Simulation summary

Calculations on the (010) surface of Ba2CN2I2 (C2/m) (7.1 Å film) with HISS yield an electron affinity (EA) of 1.49 eV.

Experimentally, undoped PtS2 (P-3m1) has a band gap of 0.95 eV. Calculations on a substitutional antimony impurity at the sulfur site (Sb_{S}) in 1T-PtS2 (P-3m1) (doped with 2.78% antimony) with r2SCAN+rVV10+SOC yield a calculated width of the largest electronic gap close to E_F of 0.350 eV and a calculated energy of the lowest unoccupied state relative to the highest occupied state of 0.000 eV.

With PBEsol, we obtain for W substituting for V in VCoSi (P63mc) (1 in 12) a substitutional energy of 0.76 eV.

With HSE06, we obtain for intermetallic SrRh2Sn2 (P4/nmm) an electronic DOS in a window of about ±0.2 eV centered on the Fermi energy of 0.411 states/eV per atom.

Calculations on the (110) surface of Heusler Co2MnGa (Fm-3m) (4.0 Å film) with vdW-DF-cx yield a magnetic moment of 1.26 μB per atom.

With HSE06, we obtain for the (010) face of GaAl2B2N5 (Imm2) (21.4 Å slab) a calculated smallest direct gap of 3.144 eV.

Calculations on a two-dimensional structure of AsSeCl (P63mc) (3 ML) with r2SCAN+D3(BJ) yield an energy of cleavage of 0.44 J/m².

With PBEsol, we obtain for a neutral Sr vacancy (4-fold site) in Sr3Ta2O8 (R-3m) (52-atom cell, from the pure elements) (remark: doubtful: the cell's symmetry or starting geometry may have kept it from a lower structure) a defect formation enthalpy ΔH_f of 8.95 eV.

Calculations on In3Al2NP4 (Cm) with HSE12+SOC yield an effective mass of electrons of 0.15 m₀.

With HSE06, we obtain for the (100) face of strontium nickel germanide (SrNiGe3) (I4mm) (4.3 Å slab) an E_vac − E_F of 3.87 eV.

With r²SCAN, we obtain for the (100) surface of YMn2B2 (I4/mmm) (6.9 Å film) (remark: doubtful: it includes the strain energy of another functional's geometry) a γ_surf of 1.98 J/m².

With MS-B86bl, we obtain for the (110) face of intermetallic AgInSn2 (P4/mmm) (9.3 Å slab) an E_vac − E_F of 3.92 eV.

With SCAN+rVV10, we obtain for the (10-10) face of titanium aluminum oxide (Ti6Al2O) (P-3m1) (9.9 Å slab) an E_vac − E_F of 4.18 eV.

Calculations on a substitutional phosphorus impurity at the selenium site (P_{Se}) (site 2 of 6) in magnesium cadmium selenide (MgCd2Se3) (Cm) (1-in-12 replacement) with MACE-MPA-0 (machine-learned potential) yield a substitutional energy of 1.42 eV.

With PET-OMAD-S (machine-learned potential), we obtain for titanium nitride (Ti4N) (Pm-3m) a cell volume per atom of 14.0 A^3/atom.

With r²SCAN, we obtain for a neutral vacancy on the zinc sublattice (V_{Zn}) (site 4 of 6) in HgZn6S5Se2 (R3m) (42-atom host supercell) a calculated width of the largest electronic gap close to E_F of 1.184 eV and a calculated energy of the lowest unoccupied state relative to the highest occupied state of 0.000 eV.